Calculations on the reaction O-InCl2* + H2O → O-InCl(OH)* + HCl (co-reactant's ligand exchange; following O-H* + InCl3 → O-InCl2* + HCl; the grafted In is bonded to one O and one OH of the surface) on bixbyite In2O3(111) ALD starting surface with 3.4 bridging hydroxyls (OH) per nm² (surface cell area 1.78 nm²) with r2SCAN+rVV10 yield a length of the new In-O bond in the product of 2.04 Å.